formula & case & functional & remark & result \\
\hline
Si(CH$_3$)(N(C(CH$_3$)(NCH$_3$))(CH$_3$)) adsorbed on the (111) surface of copper & - & rev-vdW-DF2 & this method missed its lab check & formation energy w.r.t. CH$_4$(g) + NH$_3$(g) + SiH$_4$(g) + H$_2$(g) 3.54 eV \\
nitrogen-on-oxygen substitutional defect in amorphous indium-gallium-zinc oxide (In:Ga:Zn molar ratio of 2:1:2) & Fermi level at E$_c$, reference states 1/2 N$_2$ and 1/2 O$_2$, first shell of the O site before defect formation: Zn 1.88 Å, Ga 2.07 Å, In 2.16 Å, In 2.34 Å & r²SCAN & a learned potential made the glass; not checked against measurements, and a related check on crystals missed; a single hole may be bound too weakly; one site in one model & formation energy at charge 0 4.72 eV \\
Al(Me-amd)Cl adsorbed on Al/Co-terminated CoAl(110) & Me-amd: N,N'-dimethylacetamidinate & r2SCAN+rVV10//rev-vdW-DF2 & the same calculation in rev-vdW-DF2 missed its lab check; the slab's lower magnetic state isn't used & energy of formation from Al(s), CH$_4$(g), NH$_3$(g), HCl(g) and H$_2$(g) 0.57 eV \\
Mo(OH)Cl$_4$/Mo(110) & - & r2SCAN+rVV10//rev-vdW-DF2 & the same calculation in rev-vdW-DF2 missed its lab check; some starts fell apart, so it may be short-lived & E$_{form}$ using solid Mo and HCl, H$_2$O and H$_2$ gases as references -7.19 eV \\
iPr-amd adsorbed on Ni/Si-terminated NiSi(111) & iPr-amd: N,N'-diisopropylacetamidinate & r2SCAN+rVV10//rev-vdW-DF2 & the same calculation in rev-vdW-DF2 missed its lab check & E$_f$ [CH$_4$(g)/NH$_3$(g)/H$_2$(g) reference] 5.24 eV \\
cyclo[C(CHCH)CHCHCHCH] adsorbed on Ru(0001) & - & r2SCAN+rVV10//rev-vdW-DF2 & the same calculation in rev-vdW-DF2 missed its lab check & formation energy with CH$_4$(g) and H$_2$(g) as reference states 5.85 eV \\
O$_2$ interstitial in amorphous InGaZnO$_4$ with a low mass density of 5.24 g cm⁻³ & at a void-edge site hosting molecular O$_2$ (S = 1) at q = 0, neither O coordinated to a metal, E$_F$ = E$_C$, O$_2$ gas reference & DD-PBE0 & a learned potential made the glass; not checked against measurements, and a related check on crystals missed; without dispersion; one site in one model & formation energy at charge 0 -0.02 eV \\
CH3NC(CH2)N adsorbed on Al-terminated RuAl(100) & - & RPBE//rev-vdW-DF2 & the same calculation in rev-vdW-DF2 missed its lab check & E$_f$ [CH$_4$(g)/NH$_3$(g)/H$_2$(g) reference] 3.51 eV \\